Calculations on a (11-20)-oriented surface of gold yttrium sulfide (AuYS2) (P3m1) (8.8 Å thick film) with DFT (PBE) yield a slab thickness between the outermost nuclei of 7.163 Å.
Calculations on a zinc-blende boron phosphide(110) slab (12.8 Å thick film) with DFT (PBEsol) yield an ionization potential (IP) of 5.51 eV.
Calculations on Sc2TiSiO7 (Cm) with WC (remark: doubtful: it includes the strain energy of another functional's geometry) yield a ΔE_mix vs. C2/m Sc2Si2O7 and C2/m Sc2Ti2O7 of 7.321 meV per atom.
Calculations on a Si atom occupying an Al lattice site (SiAl) in S phase (MgCuAl2) (1-in-16 replacement) with DFT (PBEsol) yield a ΔE_sub of 0.16 eV.
Calculations on a neutral Se-on-S antisite (SeS) (site 1 of 3) in Nb2S3Se (P3m1) (supercell of 24 atoms) with GFN1-xTB (tight binding) yield an electronic DOS in a window of about ±0.4 eV centered on the Fermi energy of 0.986 states/eV per atom.
With HSE06@PBE, we obtain for a neutral N vacancy (VN) (site 2 of 2) in Si4N4SO (Cm) (supercell of 30 atoms) a calculated largest gap near EF of 1.768 eV and a maximum spin magnetic moment on a single atom of 0.167 μB.
With DFT (PBEsol), we obtain for a (100)-oriented surface of titanium iridium oxide (TiIrO4) (Cmmm) (6.4 Å thick film) an E_surf of 1.27 J/m2.
With DFT-LDA, we obtain for a freestanding sheet of ZrTaS2Se2 (Pm) (1-layer-thick film) (remark: doubtful) a work function of 5.40 eV.